## single adatom of In at a step of type A (square microfacet) on Ag(111)
r2SCAN+rVV10 results
d(Ag)_min at the bottom of the step: 2.87 Å
Bader charge at the step's foot: 0.34 e
size of the Hirshfeld local spin moment at the step foot: 0.00 μB